compound; space group; case; theory; remark; result
ordered PbZr0.5Ti0.5O3; R3m; P substituting for Pb (P_Pb), on the 3a site with 9 O neighbours at a mean 2.77 Å; DFT (r2SCAN); -; "unpaired electrons (charge +1) 0.0; unpaired electrons (charge 0) 1; unpaired electrons (charge -1) 0.0"
amorphous-phase Ga2O3; -; "Ga atom (bonded to 4 O; 2.73 Å from the defect) at an O vacancy (charge +2; the missing O was bonded to 2 Ga; nearest metals Ga at 2.4 Å, Ga at 2.7 Å, Ga at 3.0 Å, Ga at 3.3 Å and Ga at 3.5 Å)"; HSE06 on r2SCAN geometries; "such values missed their lab check; a learned potential made the glass"; quadrupole coupling C_Q of ⁷¹Ga -28.9 MHz
amorphous phase of In-Ga-Zn-O with 2:1:3 cation stoichiometry; -; O atom (bonded to 2 In, 1 Ga and 1 Zn at 1.93 to 2.27 Å), defect-free, quenched sample 1; HSE06 on r2SCAN geometries; "such values missed their lab check; a learned potential made the glass"; quadrupole coupling C_Q of ¹⁷O -2.45 MHz
InGaZnO4 (R3m) with Nb on 6.25% of the Ga sites (7.7×10²⁰ cm⁻³); -; crystal with Ga and Zn in separate layers, periodic array of neutral dopants, at the undoped r2SCAN lattice, site symmetry m, no spin-orbit coupling; DFT (r2SCAN); "the same calculation in HSE06 missed its lab check; another form is close in energy, and other methods may prefer it"; "rise of the absorption edge (undoped host with as many electrons in rigid bands) 1.005 eV; optical effective mass (undoped host with as many electrons in rigid bands) 0.391 m_e; unscreened plasma energy (undoped host with as many electrons in rigid bands) 1.64 eV"